DFT results

With r²SCAN, we obtain for Mg3Ni2Si (Fd-3m, #227) a bare Drude plasma energy of 4.35 eV, an energy of the lowest-lying plasmon of 15.81 eV, a plasmonic FOM (−Re ε/Im ε) at 633 nm of 0.36, a fraction of incident sunlight absorbed by an opaque specimen of 37 %, a daylight transmittance of a 10 nm film of 20 % and a mean interband ε″ (800–2500 nm) of 32.

Calculations on 119Sn Mössbauer spectroscopy of MgIn3Sn3 (R-3, #148) with r²SCAN yield a tin isomer shift referenced to SnO2 or CaSnO3 of 2.81 mm/s, a Sn Mössbauer ΔE_Q of 0.35 mm/s, a Sn-site V_zz of -3.87 ×10²¹ V/m² and a quadrupole asymmetry parameter for tin of 0.71.

Calculations on Cu3Au-type MnNi3 with r²SCAN yield an interband contribution to ε_2 at 3 eV of 22 and an interband contribution to ε_2 at 5 eV of 6.5.

With r²SCAN, we obtain for Mn2Pu3N6 (I4/mmm, #139) a ⟨q_Bader⟩(Mn) of 1.48 e, a ⟨q_Bader⟩(Pu) of 1.98 e and a ⟨q_Bader⟩(N) of -1.48 e.

With r²SCAN, we obtain for Sc8NiAu2 (C2/m) a mean Sc Bader volume of 14.2 Å^3, a mean Ni Bader volume of 38.0 Å^3 and a mean Au Bader volume of 39.6 Å^3.

Calculations on CrRh7 (Fm-3m, #225) with r²SCAN yield a d ln M/d ln V of 1.69 and a bulk modulus of 257 GPa.

Calculations on La3Co4Al2 (C2/m, #12) with r²SCAN yield a product of resistivity and electron mean free path along the least favourable axis of 37.6 ×10⁻¹⁶ Ω m² and a spin polarisation of the current of 47 %.

Calculations on VZn5 (Cmmm, #65) with r²SCAN yield an average vanadium spin moment with its induced spin polarisation included of 1.88 μB.

Calculations on Rb2CuNi3F12 (R-3m, #166) with r²SCAN+U yield a saturation magnetic polarisation J_s of 0.14 T and a Fermi-level spin polarization of 100 %.

Calculations on CaPt2ZnGa (I-4m2) with r²SCAN yield a lightness (L*) of 79, a CIELAB a* (+ red, − green) of 4, a b* value of 3 and a CIE 1976 a,b chroma of 5.

With r²SCAN, we obtain for ScTiIn2 (P4/mmm, #123) a C11 of 134 GPa, a C12 of 61.5 GPa, a C13 of 49.5 GPa, a C33 of 150 GPa, a C44 of 68.1 GPa and a C66 of 68.6 GPa.

Calculations on Sc8Ru2Al (Imm2, #44) with r²SCAN yield a DOS at the Fermi level of 0.71 per eV per atom.

Calculations on Y4MgZn5 (P4/mmm) with r²SCAN yield a lightness (L*) of 79, a CIELAB a* (+ red, − green) of 0.00, a b* value of 3 and a CIE 1976 a,b chroma of 3.

With r²SCAN+rVV10 shifted to the HSE06 gap, we obtain for Cs2HoYSe4 (P2/m, #10) a refractive index in the long-wavelength limit of 2.28, a clamped-ion dielectric permittivity ε(∞) of 5.20, a 589 nm refractive index of 2.42, a long-wavelength birefringence of 0.064, an optical birefringence at 589 nm of 0.090 and a direct absorption edge (α = 1 μm⁻¹) of 3.32 eV.

With r²SCAN, we obtain for Ba3SrTe2O9 (P-3m1, #164) an elastic shear modulus of 54.8 GPa, an elastic modulus of 140 GPa, a transverse contraction ratio of 0.28, a crystal density of 6.19 g/cm3, a bulk modulus of 103 GPa and an elastic anisotropy (universal index) of 0.63.

Calculations on NaBa2Cu3O6 (Fmmm, #69) with r²SCAN yield a Néel temperature of 17 K, a T_MFA of 72 K, a Weiss constant θ of 41 K, a bandwidth of the spin-wave dispersion of 66 meV and a spin-wave velocity along the fastest direction of 3.5 km s⁻¹.

With r²SCAN+U shifted to the HSE06 gap, we obtain for Co3Mn3Ti2O16 (Cm, #8) a refractive index at 589 nm at 22° to the c axis of 2.71, a refractive index along the b axis at 589 nm of 2.93 and an index of refraction at 23° to the a-axis for a wavelength of 589 nm of 2.95.

Calculations on LiAc2PtO6 (P2_1/c, #14) with r²SCAN yield a number of electrons in occupied 2p states per O atom of 4.8 and an occupied O 2p band centre relative to E_F of -2.68 eV.

With r²SCAN, we obtain for Y4Ir2Zn (R-3m, #166) a R(450 nm) of 37 %, a R(550 nm) of 40 %, a R(633 nm) of 45 % and a R(650 nm) of 46 %.

Calculations on C10H30N4NiO6 (P-1, #2) with r²SCAN+rVV10 yield a mean atomic volume of 7.8 A^3/atom.

With r²SCAN, we obtain for YPtGa4 (Cmcm) a number of electrons in occupied 4d states per Y atom of 2.2, an occupied Y 4d band centre relative to E_F of -2.95 eV, a number of electrons in occupied 5d states per Pt atom of 8.9, an occupied Pt 5d band centre relative to E_F of -4.39 eV, a number of electrons in occupied 4s states per Ga atom of 1.1 and an occupied Ga 4s band centre relative to E_F of -6.72 eV.

With r²SCAN+rVV10, we obtain for KCuTeSe3 (P2_1/m, #11) a number of electrons in occupied 5p states per Te atom of 3.2, a number of electrons in occupied 4p states per Se atom of 4.7 and an occupied Se 4p band centre relative to E_F of -3.33 eV.

As measured, TiF3 (hexagonal, R-3c) has a density of 2.98 g/cm³ (298 K). With r²SCAN+U, we obtain for TiF3 (C2/c, #15) an elastic shear modulus of 23.3 GPa, an elastic modulus of 47.8 GPa, a transverse contraction ratio of 0.02, a crystal density of 3.15 g/cm3, a bulk modulus of 10.6 GPa and an elastic anisotropy (universal index) of 5.6.

With r²SCAN+rVV10, we obtain for BaSnOTe (Pnma, #62) a hull distance of 44 meV/atom, a cohesive energy of 4.53 eV per atom, a crystal density of 5.96 g/cm3 and an E_form (SOC) of -1.767 eV per atom.